{"compound": "electron-impact ion-pair formation from gas-phase GaHFCl giving GaHCl⁺ and F⁻", "method": "r2SCAN-D4//ωB97X-D3(BJ)", "remark": "not checked against measurements", "thermochemical threshold at 0 K [eV]": 9.75}
{"compound": "the gas-phase dissociative electron attachment e⁻ + RhF3 → RhF2 + F⁻", "method": "PBE0-D3(BJ)//ωB97X-D3(BJ)", "remark": "not checked against measurements", "thermochemical threshold at 0 K [eV]": -0.70}
{"compound": "ionizing collision of an electron with a free GeOF₂ molecule producing GeOF + F⁺ + 2e", "method": "ωB97M-V//ωB97X-D3(BJ)", "remark": "not checked against measurements", "thermochemical threshold at 0 K [eV]": 21.86}
{"compound": "reaction HCNH(g) + e⁻ → HCN(g) + H⁻(g)", "system": "parent molecule: iminomethyl radical", "method": "ωB97M-V//ωB97X-D3(BJ)", "remark": "not checked against measurements", "thermochemical threshold at 0 K [eV]": 0.02}
{"compound": "gas-phase ion-pair formation e⁻ + Ir(thd)(CO) → Ir(CO)⁻ + thd⁺ (rearranged) + e⁻", "system": "thd: 2,2,6,6-tetramethyl-3,5-heptanedionato", "method": "r2SCAN-D4//ωB97X-D3(BJ)", "remark": "not checked against measurements", "thermochemical threshold at 0 K [eV]": 8.63}
{"compound": "gas-phase DEA pathway from AsCl₂(NCO) to the fragment anion NCO⁻ and its neutral counterpart AsCl₂", "method": "B2GP-PLYP-D3(BJ)//ωB97X-D3(BJ)", "remark": "not checked against measurements", "thermochemical threshold at 0 K [eV]": -0.24}
{"compound": "ionizing collision of an electron with a free H₂O molecule producing OH + H⁺ + 2e", "method": "B2GP-PLYP-D3(BJ)//ωB97X-D3(BJ)", "remark": "not checked against measurements", "thermochemical threshold at 0 K [eV]": 18.50}
{"compound": "gas-phase dissociative ionization e⁻ + SiMe2(SMe) → SiMe2 + SMe⁺ + 2 e⁻", "method": "PBE0-D3(BJ)//ωB97X-D3(BJ)", "remark": "not checked against measurements", "thermochemical threshold at 0 K [eV]": 11.98}
{"compound": "the gas-phase dissociative electron attachment e⁻ + TiCl4(OMe2) → TiCl3(OMe2) + Cl⁻", "method": "ωB97M-V//ωB97X-D3(BJ)", "remark": "not checked against measurements", "thermochemical threshold at 0 K [eV]": -0.75}
{"compound": "gas-phase dissociative ionization e⁻ + ZrCp(NMe2) → ZrCp + NMe2⁺ + 2 e⁻", "method": "B2GP-PLYP-D3(BJ)//ωB97X-D3(BJ)", "remark": "not checked against measurements; a ground state's spin is unsure; the ion is taken intact, though it has a lower isomer", "thermochemical threshold at 0 K [eV]": 12.82}
{"compound": "the gas-phase dissociative ionization e⁻ + CH2FCHF2 → CHF2CH2⁺ (rearranged) + F + 2 e⁻", "system": "parent molecule: 1,1,2-trifluoroethane", "method": "r2SCAN-D4//ωB97X-D3(BJ)", "thermochemical threshold at 0 K [eV]": 12.14}
{"compound": "gas-phase dissociative ionization e⁻ + Hf(NMe2)3(OH) → Hf(NMe2)2(OH) + NMe2⁺ + 2 e⁻", "method": "ωB97M-V//ωB97X-D3(BJ)", "remark": "not checked against measurements; a ground state's spin is unsure; the ion is taken intact, though it has a lower isomer", "thermochemical threshold at 0 K [eV]": 12.94}
{"compound": "gas-phase dissociative ionization e⁻ + PH(tBu) → P(tBu)⁺ (rearranged) + H + 2 e⁻", "method": "r2SCAN-D4//ωB97X-D3(BJ)", "remark": "not checked against measurements", "thermochemical threshold at 0 K [eV]": 10.18}
{"compound": "gas-phase dissociative electron attachment e⁻ + SeHEt → SeH + C2H5⁻", "method": "PBE0-D3(BJ)//ωB97X-D3(BJ)", "remark": "not checked against measurements", "thermochemical threshold at 0 K [eV]": 2.97}
{"compound": "gas-phase dissociative electron attachment e⁻ + InHMeCl → InHMe + Cl⁻", "method": "PBE0-D3(BJ)//ωB97X-D3(BJ)", "remark": "not checked against measurements", "thermochemical threshold at 0 K [eV]": 0.70}
{"compound": "reaction BHBr(g) + e⁻ → BBr(g) + H⁻(g)", "method": "r2SCAN-D4//ωB97X-D3(BJ)", "remark": "not checked against measurements", "thermochemical threshold at 0 K [eV]": 2.38}
{"compound": "Cl atom loss on electron ionization of gaseous Sc(SiH₃)Cl₂ leaving a rearranged Sc(SiH₃)Cl⁺ cation and 2 free electrons", "method": "PBE0-D3(BJ)//ωB97X-D3(BJ)", "remark": "not checked against measurements", "thermochemical threshold at 0 K [eV]": 11.76}
{"compound": "gas-phase ion-pair formation e⁻ + MoCl2(OEt) → MoCl(OEt)⁺ + Cl⁻ + e⁻", "method": "r2SCAN-D4//ωB97X-D3(BJ)", "remark": "not checked against measurements", "thermochemical threshold at 0 K [eV]": 7.91}
{"compound": "gas-phase electron-impact dissociative ionization e + SbOCl → SbO⁺ + Cl + 2e", "method": "CCSD(T)//ωB97X-D3(BJ)", "remark": "not checked against measurements", "thermochemical threshold at 0 K [eV]": 11.36}
{"compound": "gas-phase dissociative ionization e⁻ + Rh(acac)(C2H4)2 → Rh(acac)(C2H4) + C2H4⁺ + 2 e⁻", "system": "acac: acetylacetonato", "method": "ωB97M-V//ωB97X-D3(BJ)", "remark": "not checked against measurements", "thermochemical threshold at 0 K [eV]": 11.86}
{"compound": "the gas-phase dissociative electron attachment e⁻ + CoBr2 → CoBr + Br⁻", "method": "ωB97M-V//ωB97X-D3(BJ)", "remark": "not checked against measurements", "thermochemical threshold at 0 K [eV]": 0.21}
{"compound": "gas-phase ion-pair formation e⁻ + SiH3(CH2SiMe3) → SiH3⁻ + CH2SiMe3⁺ (rearranged) + e⁻", "method": "B2GP-PLYP-D3(BJ)//ωB97X-D3(BJ)", "remark": "not checked against measurements", "thermochemical threshold at 0 K [eV]": 8.92}
{"compound": "gas-phase dissociative electron attachment e⁻ + Mg(NH2)(OiPr) → Mg(NH2)⁻ + OiPr", "method": "ωB97M-V//ωB97X-D3(BJ)", "remark": "not checked against measurements", "thermochemical threshold at 0 K [eV]": 3.12}
{"compound": "gas-phase ion-pair formation e⁻ + MoMe(CO) → MoMe⁻ + CO⁺ + e⁻", "method": "CCSD(T)//ωB97X-D3(BJ)", "remark": "not checked against measurements", "thermochemical threshold at 0 K [eV]": 14.29}
{"compound": "the gas-phase dissociative electron attachment e⁻ + GeH2(OH) → GeH(OH)⁻ + H", "method": "PBE0-D3(BJ)//ωB97X-D3(BJ)", "remark": "not checked against measurements", "thermochemical threshold at 0 K [eV]": 1.18}
{"compound": "gas-phase dissociative ionization e⁻ + Cu(nacnac)(NH3) → Cu(NH3)⁺ + nacnac + 2 e⁻", "system": "nacnac: N,N'-dimethyl-2,4-pentanediiminato", "method": "r2SCAN-D4//ωB97X-D3(BJ)", "remark": "not checked against measurements", "thermochemical threshold at 0 K [eV]": 9.84}
{"compound": "reaction InCl₂(OCH₂CF₃)(g) + e⁻ → InCl(OCH₂CF₃)(g) + Cl⁻(g)", "method": "r2SCAN-D4//ωB97X-D3(BJ)", "remark": "not checked against measurements", "thermochemical threshold at 0 K [eV]": 0.11}
{"compound": "the gas-phase ion-pair formation e⁻ + AlMe2(tBu) → AlMe(tBu)⁺ + CH3⁻ + e⁻", "method": "r2SCAN-D4//ωB97X-D3(BJ)", "remark": "not checked against measurements", "thermochemical threshold at 0 K [eV]": 9.47}
{"compound": "the gas-phase dissociative ionization e⁻ + Ru(allyl)Br(CO) → RuBr(CO) + allyl⁺ + 2 e⁻", "method": "PBE0-D3(BJ)//ωB97X-D3(BJ)", "remark": "not checked against measurements; a ground state's spin is unsure", "thermochemical threshold at 0 K [eV]": 11.38}
{"compound": "gas-phase electron-impact dissociative ionization e + RuFCl₂ → RuCl₂⁺ + F + 2e", "method": "ωB97M-V//ωB97X-D3(BJ)", "remark": "not checked against measurements", "thermochemical threshold at 0 K [eV]": 13.03}
{"compound": "electron-impact ion-pair formation from gas-phase MoOF₄ giving MoOF₃⁺ and F⁻", "method": "r2SCAN-D4//ωB97X-D3(BJ)", "remark": "not checked against measurements", "thermochemical threshold at 0 K [eV]": 10.30}
{"compound": "gas-phase ion-pair formation e⁻ + TaEt → Ta⁺ + C2H5⁻ + e⁻", "method": "PBE0-D3(BJ)//ωB97X-D3(BJ)", "remark": "not checked against measurements; an atom's spin-orbit lowering may be too small", "thermochemical threshold at 0 K [eV]": 10.12}